{"formula": "Ir₂Cu₅ intermetallic", "sg": "R-3m", "xc": "DFT (LDA)", "density of states N(E) averaged over approximately EF ± 0.2 eV [states/eV per atom]": 0.540}